DFT results

crystal	symmetry	case	method	remark	WF [eV]
RuTa<sub>8</sub>	#139	(110) slab, 20.7 Å film	LDA	-	4.5
Ta<sub>5</sub>W<sub>2</sub>	#166	(0001) slab, 19.5 Å film	r²SCAN	-	3.7
NiRuSi<sub>2</sub>Sr	#119	(100) slab, 6.0 Å film	HISS+SOC	-	3.8
Nb<sub>5</sub>RhTa<sub>4</sub>	#123	(110) slab, 9.2 Å film	HSE06	-	4.6
N<sub>2</sub>Zr<sub>3</sub>	#167	(0001) slab, 10.4 Å film	r2SCAN+rVV10	-	4.6
Au<sub>3</sub>Lu	-	(100) surface slab, about 7 Å thick, with Cu for the outermost Au	HSE06	-	3.8
PtZnIn	-	(110) film, about 11 Å thick, with Sn for the outermost In	LDA	-	4.5
Pd<sub>5</sub>Se	#12	(100) slab, 11.5 Å film	LDA	-	4.9
AuC<sub>2</sub>Hf<sub>4</sub>P	#187	(11-20) slab, 6.6 Å film	r²SCAN	-	3.6
fluorite-type PtSn<sub>2</sub>	-	(311) slab, 9.7 Å film	HSE06	-	4.6
CaPd<sub>2</sub>Sn	#59	(100) slab, 11.4 Å film	r2SCAN-L	-	3.6
CoSiZr	#129	(100) slab, 13.0 Å film	v2-sregTM	-	3.9
Ru<sub>5</sub>V<sub>3</sub>	#55	(100) slab, 13.0 Å film	GGA-PBEsol	-	4.3
IrRhZnSi	F-43m	(110) surface, 6.3 Å film	r²SCAN	-	5.0
IrTiV<sub>2</sub>	#216	(110) slab, 4.3 Å film	GGA-PBEsol	-	4.5
As<sub>2</sub>BaIr<sub>2</sub>	#139	(101) slab, 15.4 Å film	HSE06	-	3.8
Pt2Ni8Ga	C2/m	(110) surface, 6.9 Å film	HSE06	doubtful: the run may have ended in a false, metastable or unconverged electronic or spin state	4.3
Ag<sub>2</sub>Ba<sub>4</sub>N	-	(010) surface slab, about 12 Å thick (on the ordered crystal's own axes), with Ca for the outermost Ba	GAM	-	2.5
Fe<sub>2</sub>Ge	#139	(100) slab, 7.6 Å film	GGA-PBEsol	-	4.2
RhPdBi4	P4/mmm	(101) surface, 7.7 Å film	LDA	-	4.3
IrPt	#141	(001) slab, 15.5 Å film	HSE06	-	5.8
Ti2W	I4/mmm	(110) surface, 6.8 Å film	v2-sregTM	-	4.7
Mo2GeSi3	P4mm	(110) surface, 6.8 Å film	GGA-PBEsol	-	4.3
AgLa<sub>2</sub>Si	#11	(010) slab, 6.6 Å film	GGA-PBEsol	-	3.0